{"formula": "cubic scandium oxide", "case": "V_O–V_Sc complex, charge -3, on the Sc site with 6 O at 2.12 Å, atom: Sc with 5 O at 2.06 to 2.22 Å, 2.1 Å from the defect", "xc": "PBEsol ΔSCF on r²SCAN geometries", "remark": "such values missed their lab check, which had only other elements", "scandium 2p core-electron binding energy minus its value at the same site in the defect-free lattice [eV]": -2.12, "Sc 2p BE shift referenced to the mean over Sc sites in the pristine host [eV]": -2.14}
{"formula": "monoclinic HfO2", "sg": "P21/c", "case": "C on O's site next to Sc on Hf's site, charge +3, on the O site with 3 Hf at 2.04 to 2.14 Å, atom: Sc with 6 O at 2.00 to 2.31 Å and 1 C at 2.39 Å, part of the defect", "xc": "PBEsol ΔSCF on r²SCAN geometries", "remark": "such values missed their lab check, which had only other elements", "ΔEB(Sc 2p) relative to Sc_Hf (q = -1) [eV]": 1.10}